Calculated properties

rev-vdW-DF2 predicts that the reaction Nb(CO)3* → Nb(CO)2* + CO* on Si-terminated NbSi2(10-12) has a d(Nb–C) at the transition state for the bond being cleaved of 2.80 Å, an absolute value of the transition-state imaginary frequency, frozen slab of 75 cm⁻¹, a Q_ads^TS (Bader, net) of -0.03 e and a zero-point energy correction to the forward activation energy of -0.02 eV.